Crystal, Case, Theory, Remark, Isotropic O-17 hyperfine coupling of the atom with the most spin (charge state 0) [MHz]
In on Hf's site near the interface of amorphous HfO2 on amorphous InGa3Zn2O8, "0.6 Å into the amorphous HfO2 from interface 2, at a site bonded to 6 O", HSE06, one site in one model; this method missed its lab check, -64.9